First-principles data

At the HSE06 ΔSCF on r2SCAN+rVV10 geometries level, a C atom (bonded to 3 H and N; one of 6 alike) of intact adsorbed HfCp(NMe2)3 on pristine monoclinic HfO2(001) (coverage 0.95 per nm²) (remark: not checked against measurements; the surface is metastable, as it has a lower form; partly dissociated, with a bond stretched by over 18%; a bond of the surface opens) shows a shift in C 1s core-electron binding energy (CEBE) from C coordinated to 3 H and one N in an isolated HfCp(NMe2)3 molecule of -0.26 eV. At the PBEsol ΔSCF on r2SCAN+rVV10 geometries level, a C atom (bonded to 4 C; one of 2 alike) of intact adsorbed 2,2,6,6-tetramethyl-3,5-heptanedione (enol) on (0001) face of ruthenium with 25% of its hcp hollows filled by oxygen in a 2×2 superstructure (coverage 0.57 per nm²) (remark: not checked against measurements) shows a core-level C 1s binding-energy shift (relative to C bonded to 4 C in gaseous Hthd, a mean over 2 such atoms, after adding the adsorbate-free surface's work function) of -0.14 eV. At the r2SCAN ΔSCF on r2SCAN+rVV10 geometries level, a C atom (in CH3; bonded to 3 H, and to Si of the surface) of reacted HfCp2Me2 (split into C11H13FHf (with F from the slab, with no bond to the surface) and CH3 (on Si)) on β-Si3N4 (0001) covered by 6.0 F and 6.0 NH per square nanometre (coverage 0.67 per nm²) (remark: not checked against measurements; other products may be lower) shows a core-level C 1s binding-energy shift (relative to C bonded to 3 H and Hf in gaseous HfCp2Me2) of 0.94 eV, an initial-state part of the C 1s shift (relative to C bonded to 3 H and Hf in gaseous HfCp2Me2) of 1.56 eV and a final-state (screening) part of the C 1s shift (relative to C bonded to 3 H and Hf in gaseous HfCp2Me2) of -0.62 eV. At the HSE06 ΔSCF on r2SCAN+rVV10 geometries level, a C atom (in C6H18N3O3Zr; bonded to 3 H and N; one of 5 alike) of the adsorbed product of the step O-Zr(NMe2)3* + O3 → O-Zr(NMe2)2(NMeCH2-OOOH)* (earlier: Zr(NMe2)4 binds at O-H and loses NMe2 as HNMe2) on (101) surface of α-cristobalite SiO2 with a single-silanol density of 4.9 nm⁻² (coverage 0.61 per nm²) (remark: not checked against measurements; the product may have lower forms) shows a ΔE_B C 1s relative to Zr(NMe2)4 in the gas phase, C with 3 H and N neighbours, averaged over 8 atoms of -0.03 eV. According to r2SCAN ΔSCF on r2SCAN+rVV10 geometries, a C atom (bonded to 3 H and C; one of 2 alike) of intact adsorbed acetylacetone (enol) on Si(111)-2×2 with adatoms plus rest atoms, clean (coverage 0.65 per nm²) (remark: not checked against measurements; the real surface's full reconstruction is left out; at best metastable, as a reacted form is lower) has a core-level shift of C 1s with respect to the C bonded to 3 H and C in gaseous acetylacetone, averaged over 2 such atoms of -1.72 eV, an initial-state part of the C 1s shift (relative to C bonded to 3 H and C in gaseous Hacac, a mean over 2 such atoms) of 0.19 eV and a final-state (screening) part of the C 1s shift (relative to C bonded to 3 H and C in gaseous Hacac, a mean over 2 such atoms) of -1.91 eV. According to r2SCAN ΔSCF, a defect pair of a substitutional Ga impurity at the Si site and a vacant C site in 4H-SiC (4H polytype, charge +1, on the C site with 4 Si at 1.89 Å and the Si site with 4 C at 1.89 to 1.90 Å, atom: C with 3 Si at 1.85 to 1.88 Å and 1 Ga at 1.97 Å, 2.0 Å from the defect) (remark: such values missed their lab check) has a C 1s BE shift referenced to the same crystallographic site in the pristine host of -0.02 eV, a C 1s BE shift referenced to the mean over C sites in the pristine host of 0.01 eV, an initial-state contribution to the C 1s core-level shift relative to the same site in the perfect crystal of 0.14 eV and a screening contribution to the C 1s binding-energy shift with respect to the corresponding site in the pristine crystal of -0.16 eV.